Compound; Space group; System; Functional; Remark; Result
the gas-phase protolysis Mo(N(CH3)2)4 + CH3CH(CH3)OH → Mo(CH3CH(CH3)O)(N(CH3)2)3 + HN(CH3)2; -; -; r2SCAN-D4//ωB97X-D3(BJ); the same calculation in ωB97M-V missed its lab check on activation energies; activation enthalpy at 298 K (from separated reactants, singlet path) 4.0 kJ/mol
gaseous VHEt3; -; name: triethylhydridovanadium; r2SCAN-D4//ωB97X-D3(BJ); not checked against measurements; "vertical ionization energy 6.96 eV; adiabatic ionization energy (the cation is rearranged) 5.74 eV; vertical electron affinity 0.82 eV; adiabatic electron affinity 1.38 eV; anion vertical detachment energy 1.70 eV"
CoAl (cobalt monoaluminide); Pm-3m; random distribution of aluminum vacancies, defects on 6.1 out of 100 sites in the crystal or 12% of aluminum positions, ferromagnetic start, no atomic motion, orientational average, majority and minority spins conducting in parallel; PBEsol + Kubo-Greenwood; "spin mixing could raise it; not fully relaxed"; "residual resistivity 50.5 μΩ cm; residual resistivity per defect concentration 8.2 μΩ cm per % of sites"
vacancy-mediated diffusion of substitutional Mn paired with a vacancy on the Ru sublattice along the Σ3 (111)[1-10] symmetric tilt boundary of CsCl-type RuAl; -; -; RPBE; not checked against measurements; segregation energy from the same defect in bulk RuAl (negative if bound) -0.72 eV
O vacancy with added NH near the interface of SiO2 on Si0.5Ge0.5(001) strained to Si; -; d_int = 0.3 Å (in Si0.5Ge0.5, from interface #1); r2SCAN; "one site in one model; this method missed its lab check"; "N-H bond length (charge state 0) 1.016 Å; harmonic N-H stretch wavenumber (charge state 0) 3501 cm-1; anharmonic N-H stretch wavenumber (charge state 0) 3358 cm-1; harmonic N-D stretch wavenumber (charge state 0) 2558 cm-1; anharmonic N-D stretch wavenumber (charge state 0) 2481 cm-1"
(0001) face of wurtzite-structure ZnO after hydroxylation, carrying 5.6 OH bridges per nm²; -; "N atom (bonded to 2 C and Hf; one of 2 alike) of intact adsorbed HfCp(NMe2)3, coverage = 0.92/nm2"; HSE06 ΔSCF on r2SCAN+rVV10 geometries; "not checked against measurements; the slab has an unscreened polarization field; partly dissociated, with a bond stretched by over 18%; a bond of the surface opens"; core-level N 1s binding-energy shift (relative to N bonded to 2 C and Hf in gaseous HfCp(NMe2)3, a mean over 3 such atoms) -3.03 eV
isolated Pt adatom on clean m-HfO2(-111); -; -; PBEsol; "the same calculation in r2SCAN+rVV10 missed its lab check on metal adatoms; the adatom is metastable, as it's lower once it enters or rearranges the surface"; adsorption energy from the free atom (negative if bound) -3.592 eV
BN; F-43m; C on B's site next to a vacancy of N, charge +1, spin 1/2, about C3v symmetry, nucleus: B with 4 N at 1.55 to 1.58 Å, 2.46 Å from the atom with the most spin, mean of 3 alike; PBEsol on HSE06 geometries; -; "isotropic ¹¹B hyperfine coupling a 16.8 MHz; axial ¹¹B hyperfine coupling b (A∥ = a + 2b) 2.33 MHz; quadrupole coupling eQVzz/h of ¹¹B 0.40 MHz; net spin on the atom (in its Voronoi cell) 0.020 electrons"
In-Ga-Zn oxide (amorphous, 3:1:1 metal atomic ratio); -; "In atom (bonded to 4 O and 1 H; to 5 O without the defect; 1.83 Å from the defect) at an O vacancy holding two H (charge 0; as two H on metals; the missing O was bonded to 4 In; nearest metals In at 2.1 Å, In at 2.2 Å, In at 2.4 Å, In at 2.6 Å and In at 3.8 Å)"; r2SCAN; "such values missed their lab check, which had only other elements; a learned potential made the glass; the structure isn't a minimum in HSE06"; "quadrupole coupling C_Q of ¹¹⁵In 245 MHz; field-gradient asymmetry η 0.06"
dissociation of adsorbed HCHO into adsorbed CH2 and O on Cl-precovered Ir(111) (7.8 Cl atoms per nm²); -; supercell area of 1.03 nm²; RPBE//rev-vdW-DF2; "the layer rearranges into a higher form than its reference, and a lower one may exist; an adsorbed state may be short-lived; the barrier may be too high, as the path starts above the reactants' lowest state; the search may have missed a lower arrangement of the layer; a lower path, on which other bonds change too, may exist; the reactant is unbound in this method, so this means little"; activation barrier from the adsorbed reactant 2.47 eV
β-Ga2O3 (C2/m) with 5.56% Se occupancy of the O sublattice (N_Se = 3.2×10²¹ cm⁻³); -; neutral dopants repeated periodically, site with 3 Ga neighbors of which 1 tetrahedral, r2SCAN lattice constants of the undoped host, SOC neglected; LAK on r2SCAN geometries; not checked against measurements; "band velocity relative to the undoped band's (corrected for the array's band folding, conduction band, at the level that one electron per dopant would reach) 0.99; spectral weight kept by the unfolded band (conduction band, at the level that one electron per dopant would reach) 88 %; share of the band on Se (conduction band, at the level that one electron per dopant would reach) 3.1 %; share of the band on the replaced atom before doping (conduction band, at the level that one electron per dopant would reach) 3.2 %"
TiC; Fm-3m; Sn migration by the vacancy mechanism, on C's site, paired with a vacancy of C; r2SCAN; "not checked against measurements; activation energies built on it missed their lab check"; "migration barrier (in all three dimensions) 2.87 eV; top of the highest hop in which the guest moves (above the lowest guest-vacancy pair) 1.48 eV"
H3O⁺-mediated Si–O bond hydrolysis in Si(OSiH3)F2–OSiH3 (SiO2 cluster model) in aqueous solution; -; plus 4 explicit H2O, etchant conc. 1 M, proceeding associatively; ωB97M-V/C-PCM//B3LYP-D4; "this method missed its lab check; the change with temperature is unreliable; probably too high, as the hydronium must stay beside the bond"; "log10 of the Eyring rate per bond in s⁻¹ (80 °C, 1 mol/L of etchant) -0.5; log10 of the Eyring rate per bond in s⁻¹ (160 °C, 1 mol/L of etchant) 0.1"
W substituting for Ni at the Σ5 (210)[001] symmetric tilt grain boundary in CsCl-type NiAl; -; one solute atom per 0.73 nm²; PBEsol; not checked against measurements; segregation energy from a substitutional site in bulk NiAl (negative if bound) (most stable site) -0.29 eV
single Zr atom adsorbed on Ti(0001); -; -; PBEsol; the program warned about an electronic state; "distance to the nearest Ti atom (at the easiest hop's saddle) 2.64 Å; height above the clean surface's outermost atom (at the easiest hop's saddle) 1.98 Å; magnitude of its Hirshfeld spin moment (at the easiest hop's saddle) 0.15 μB"
clean C54 TiSi2(001) surface; -; "surface Ti atom (bonded to 7 Si, and to 5 C of the adsorbate; 0.4 Å above the adsorbate-free surface's top heavy atom) beside reacted TiCp(NMe2)3 (split into C6H18N3Ti (on Si and Ti) and C5H5 (on Ti)), coverage = 0.64/nm2"; r2SCAN on r2SCAN+rVV10 geometries; "the thin slab distorts; the surface is metastable, as it has a lower form; other products may be lower"; "Bader charge of Ti (ground state) 1.38 e; Bader charge of Ti (with the core hole, counting its charge) 0.98 e"